{"compound": "the reaction H2O* + F* → HF* + OH* on Mo(321)", "method": "optB88-vdW//rev-vdW-DF2", "remark": "not checked against measurements", "surface reaction energy ΔE, each adsorbate in its own cell [eV]": 0.43}
{"compound": "dissociative electron ionisation of an isolated IrH(PF₃)₄ molecule into IrH(PF₃)₃⁺, neutral PF₃ and 2 outgoing electrons", "method": "PBE0-D3(BJ)//ωB97X-D3(BJ)", "remark": "not checked against measurements", "thermochemical threshold at 0 K [eV]": 10.25}
{"compound": "beta-silicon carbide", "system": "substitutional tungsten impurity at the silicon site, best-case growth conditions for incorporation, μ_W = -0.34 eV and μ_Si = -0.59 eV with the elemental standard states as zero", "method": "r2SCAN with HSE06 band edges", "remark": "the defect may not keep this charge in a larger cell; not checked against measurements", "formation energy E_f of the defect with charge -1 for a Fermi level at the top of the valence band [eV]": 7.18}
{"compound": "ScHI₂* dissociation to ScI₂* + H* on the Al₃Sc(111) surface exposing both Al and Sc", "method": "rev-vdW-DF2", "Sc-H bond length in the transition state (breaking bond) [Å]": 2.76, "ν_imag of the transition state (magnitude, slab frozen) [cm^-1]": 434, "q_Bader(ads) at the TS [e]": -0.70, "ZPE correction to E_a,fwd [eV]": -0.03}